Computed values

Q: What does transition-state theory on r2SCAN+rVV10 give for a single Cu adatom on Al(111) with both in-plane lattice constants reduced by 1.5% (remark: not checked against measurements; the prefactor is assumed, and may be tenfold off)?
A: The exchange rate per path with a surface atom at 25 °C is 24 s⁻¹, the exchange rate per path with a surface atom at 100 °C is 3800 s⁻¹, the exchange rate per path with a surface atom at 250 °C is 1.3e+06 s⁻¹ and the exchange rate per path with a surface atom at 400 °C is 3.1e+07 s⁻¹.

Q: What does transition-state theory on PBEsol with r2SCAN+rVV10's prefactor give for a single V adatom on Au(100) (remark: the same calculation in r2SCAN+rVV10 missed its lab check on barriers; the prefactor is assumed, and may be tenfold off)?
A: The exchange rate per path with a surface atom at 25 °C is 1.1e+09 s⁻¹, the exchange rate per path with a surface atom at 100 °C is 6.2e+09 s⁻¹, the exchange rate per path with a surface atom at 250 °C is 4.3e+10 s⁻¹ and the exchange rate per path with a surface atom at 400 °C is 1.3e+11 s⁻¹.